ScPtCo2 (P4/mmm) by r2SCAN-L => V/N 14 Å³ per atom
Cl6CsRe (R-3m, no. 166), pressure: 3 GPa by PBEsol+SOC => density of electronic states g(E) within roughly 0.2 eV on either side of the Fermi level 0.532 states/eV per atom, largest atomic spin magnetic moment 1.339 μ_B, maximum on-site orbital magnetic moment (absolute value) 0.211 μ_B
Mo4Cu3 (Fmmm), +3.6% uniaxial strain along [001] by r2SCAN meta-GGA => a-axis length 3.275 Å, b lattice parameter 3.948 Å, c-axis lattice parameter 30.51 Å, mass per unit volume 9.672 g/cm3, ⟨dNN⟩ 2.565 Å, shortest center-to-vertex distance in the Mo coordination polyhedron 2.565 Å
Cu2STe (Cmc21, no. 36) by DFT (PBEsol) => lowest zone-center optical phonon frequency (negative if imaginary) 38.43 1/cm
Ru4CoNi3 (Imm2) by r2SCAN meta-GGA => V/N 12 Å³ per atom
NiAuIn4 (P4/mmm) by PET-OMat-S (machine-learned potential) => bulk modulus K 60 GPa
AsIn3Sb2 (P-3m1, no. 164) by MN12-SX => calculated bandgap energy 0.0 eV
InAlAs2 (P3m1), -1% biaxial strain in the (11-20) plane by HSE06 hybrid DFT => relative change in the (11-20) interplanar spacing 0.706 %
ClHHfS (R3m, no. 160) by HSE06+D3(BJ) (remark: doubtful) => average electron effective mass 0.73 m0
CsFeF6 (R-3m) by PBE0 => calculated bandgap energy 4.6 eV
CSe2 (P42/mnm) by r2SCAN+D3(BJ) => V/N 31 Å³ per atom
Br2Cl4IrLi2 (P-1, no. 2), (001) in-plane biaxial strain of +2%, no out-of-plane cell relaxation by r2SCAN+D3(BJ) => calculated bandgap energy 0.0 eV
C9H5N (P-1, no. 2) by HSE06+D3(BJ) => calculated bandgap energy 3.9 eV
As2Be2Ge2PSb (P1, no. 1), ordered P1 structure with 67% unlike-atom pairs by DFT (PBEsol) (remark: doubtful: it relaxed to a cell whose proportions differ from the given one's by over 8%) => V/N 20 Å³ per atom
Au6CrHf (P4/mmm, no. 123) by MACE-MPA-0 (machine-learned potential) (remark: not the ground state) => ΔHf -0.1 eV atom⁻¹
CuLa3Se7Ti (P63, no. 173) by PET-OMat-S (machine-learned potential) => bulk modulus K 50 GPa
CaLa2Zn6 (P6/mmm, no. 191) by DFT (PBEsol) => ΔHf -0.3 eV atom⁻¹
C4CoFeMn2 (I-4, no. 82) by SOGGA => net magnetization 0.1 μ_B/atom
Y2Pd3ZnSi4 (P-4m2) by DFT (PBEsol) => ΔHf -0.9 eV atom⁻¹
TiCoCuZn (F-43m) by MS2 => calculated bandgap energy 0.0 eV
SnTi2 (P63/mmc, no. 194) by PBEsol+DMFT => maximum long-time d-shell magnetic moment in the paramagnetic phase 0.221 μ_B, max. instantaneous d moment 1.695 μ_B, m*/m_band 1.264
Al3Np (Pm-3m, no. 221) by r2SCAN meta-GGA => largest atomic spin magnetic moment 3.538 μ_B [expt.: ordered moment = 1.2 μB (AuCu3 type, for Np, neutron diffraction or Mössbauer)]
GeSn (Amm2, no. 38) by DFT (PBEsol) => ΔHf 0.1 eV atom⁻¹
Cd3Be2STe4 (Cm) by DFT-LDA (remark: doubtful) => harmonic mean of the directional hole effective masses 0.256 m0
ZnGeP2 (R3m) by r2SCAN meta-GGA => mass per unit volume 4.138 g/cm3, ⟨dNN⟩ 2.310 Å, a-axis length 3.851 Å, c-axis lattice parameter 18.75 Å, average distance from the P site to its 4 nearest neighbors 2.359 Å [expt.: ZnGeP2 (chalcopyrite, I-42d): density = 4.17 g/cm³]
Fe3MnNi8 (Fmmm, no. 69), sheared by +1.5% between the [001] and [010] axes by DFT (PBEsol) => calculated bandgap energy 0.0 eV
NbPt2S8Sn (C2/m, no. 12) by HSE12 => calculated bandgap energy 0.0 eV
HgMg5STe5 (Pmm2, no. 25), using the Cd5HgSTe5 cell parameters by TPSSh => calculated bandgap energy 1.9 eV
C2CaO6Sn (R-3, no. 148), (0001) in-plane biaxial strain of +3%, no out-of-plane cell relaxation by SevenNet-l3i5 (machine-learned potential) => total energy per atom referenced to zero strain 12.16 meV per atom, mean in-plane stress (negative in compression) 4.531 GPa
CsHg (Pm-3m) by vdW-DF3-opt2 => ΔHf -0.2 eV atom⁻¹
magnesium orthogermanate (P-3m1, no. 164) by SevenNet-l3i5+D3(BJ) (machine-learned potential) => lowest zone-center optical phonon frequency (negative if imaginary) 114.8 1/cm
AsCs2F6Rb (Fm-3m, no. 225) by r2SCAN meta-GGA => Voigt–Reuss–Hill shear modulus 13.65 GPa, Hill Young's modulus EH 36.32 GPa, second-order elastic constant C11 74.62 GPa, second-order elastic constant C12 16.16 GPa, second-order elastic constant C44 7.74 GPa